* Ba(OH)Br·2H2O in P4/nmm: r2SCAN+rVV10 max. phonon frequency 3839 1/cm, arithmetic mean of the phonon frequencies 944 1/cm, Debye temperature from the first moment of the phonon density of states 1811 K, widest phononic band gap 1049 1/cm, zero-point energy 175.6 meV/atom, c_v at 298 K 0.506 J/g·K
* Cu2Bi3Sb3O14 in R-3m, #166: r²SCAN (remark: has imaginary modes; may be too low, without LO-TO splitting) max. phonon frequency 790 1/cm
* Ta-Zn compound Ta6Zn7 in R-3m, #166: r²SCAN max. phonon frequency 307 1/cm, arithmetic mean of the phonon frequencies 159 1/cm, Debye temperature from the first moment of the phonon density of states 306 K, widest phononic band gap 0 1/cm, zero-point energy 29.6 meV/atom, c_v at 298 K 0.199 J/g·K
* SrMgP2O7 in P21/c: r²SCAN max. phonon frequency 1213 1/cm, highest zone-center longitudinal optical phonon frequency 1213 1/cm, arithmetic mean of the phonon frequencies 490 1/cm, Debye temperature from the first moment of the phonon density of states 939 K, widest phononic band gap 177 1/cm, zero-point energy 91.1 meV/atom
* La2AgGaSe5 in Cmc21: r2SCAN+rVV10 max. phonon frequency 276 1/cm, highest zone-center longitudinal optical phonon frequency 276 1/cm, arithmetic mean of the phonon frequencies 124 1/cm, Debye temperature from the first moment of the phonon density of states 239 K, widest phononic band gap 15 1/cm, zero-point energy 23.1 meV/atom
* Hf-Fe-Pt-Bi compound Hf2FePtBi2 in I-42d, #122: r²SCAN max. phonon frequency 272 1/cm, highest zone-center longitudinal optical phonon frequency 268 1/cm, arithmetic mean of the phonon frequencies 136 1/cm, Debye temperature from the first moment of the phonon density of states 261 K, widest phononic band gap 40 1/cm, zero-point energy 25.3 meV/atom
* K2Co(HPO3)2·2H2O in C2/m: r2SCAN+U max. phonon frequency 3548 1/cm, highest zone-center longitudinal optical phonon frequency 3541 1/cm, arithmetic mean of the phonon frequencies 779 1/cm, Debye temperature from the first moment of the phonon density of states 1495 K, widest phononic band gap 1076 1/cm, zero-point energy 144.9 meV/atom
* Ba3SrMg4F16 in Cm: r²SCAN max. phonon frequency 577 1/cm, highest zone-center longitudinal optical phonon frequency 577 1/cm, arithmetic mean of the phonon frequencies 256 1/cm, Debye temperature from the first moment of the phonon density of states 491 K, widest phononic band gap 0 1/cm, zero-point energy 47.6 meV/atom
* HfNi2Si2 in I4/mmm: r²SCAN max. phonon frequency 514 1/cm, arithmetic mean of the phonon frequencies 249 1/cm, Debye temperature from the first moment of the phonon density of states 478 K, widest phononic band gap 104 1/cm, zero-point energy 46.3 meV/atom, c_v at 298 K 0.308 J/g·K
* sodium phosphide NaP5 in Pnma, #62: r²SCAN (remark: has imaginary modes) max. phonon frequency 497 1/cm
* Rb2OHBr in P21/m, #11: r2SCAN+rVV10 max. phonon frequency 3751 1/cm, arithmetic mean of the phonon frequencies 409 1/cm, Debye temperature from the first moment of the phonon density of states 785 K, widest phononic band gap 3165 1/cm, zero-point energy 76.1 meV/atom, c_v at 298 K 0.397 J/g·K
* PtKIO6 in P312, #149: r²SCAN max. phonon frequency 679 1/cm, highest zone-center longitudinal optical phonon frequency 679 1/cm, arithmetic mean of the phonon frequencies 379 1/cm, Debye temperature from the first moment of the phonon density of states 727 K, widest phononic band gap 109 1/cm, zero-point energy 70.5 meV/atom